Computed values

## am-InGaZnO4, Ga atom (bonded to 4 O; 3.59 Å from the defect) at an O vacancy holding one H (charge +1; as H on metal; the missing O was bonded to 1 In and 3 Zn; nearest metals Zn at 1.9 Å, Zn at 2.0 Å, In at 2.0 Å, Zn at 2.8 Å and Zn at 3.3 Å)
HSE06 on r2SCAN geometries results
remark: such values missed their lab check; a learned potential made the glass; includes a lasting rearrangement of the glass
C_Q (e²qQ/h) of ⁷¹Ga: 16.9 MHz